Cd4SSe2Te (space group P4mm) by rev-vdW-DF2 => calculated density 6.630 g/cm³, mean nearest-neighbor separation 2.753 Å, a-axis lattice constant 4.041 Å, c 11.77 Å, average first-shell bond length around the Cd site 2.812 Å
H2 Li2 O1 Se1 (space group Pm) by PBE+D3(BJ) => calculated density 2.603 g/cm³, mean nearest-neighbor separation 1.463 Å, a-axis lattice constant 3.611 Å, b 3.709 Å, c 5.308 Å, angle between the a and c axes of the conventional cell 95.83 deg
Ga2 S1 Se1 (space group P3m1), ordering with P3m1 symmetry, 17% of pairs unlike by PBE+D3(BJ) => calculated density 4.506 g/cm³, mean nearest-neighbor separation 2.417 Å, a-axis lattice constant 3.694 Å, c 31.24 Å
Cd2PF (space group R-3m), at 10 GPa by GGA-PBEsol => calculated density 7.730 g/cm³, mean nearest-neighbor separation 2.675 Å, shortest bond length from F to its first coordination sphere 2.675 Å, largest F–ligand distance in the first coordination shell 2.677 Å, (V − V0)/V0 -16.20 %